Computed values

We ran PBEsol on HfSi (Cmmm) and found that its density is 10.04 g/cm³, its mean distance to the nearest neighbour is 2.719 Å, its lattice constant a is 3.864 Å, its lattice constant b is 4.621 Å, its lattice constant c is 3.827 Å and its mean distance from the Hf site to its 12 nearest neighbours is 2.910 Å. Measurements on HfSi (FeB type, Pnma) find a density of 10.27 g/cm³.

When Pb2STe (Pmmn) is calculated with PBEsol, the lattice constant a is 4.343 Å, the lattice constant b is 6.230 Å, the lattice constant c is 8.733 Å, the density is 8.070 g/cm³ and the mean distance to the nearest neighbour is 2.995 Å.

We ran PBEsol+D3 on Al4Se3S (P3m1) (on the lattice of Ga4Se3S) and found that its hole mass (harmonic mean over directions) is 0.427 m_e.

We ran revPBE on an ultrathin sheet of MoSnSe₄ and found that its density of states within about 0.2 eV of the Fermi level is 0.556 states/eV per atom.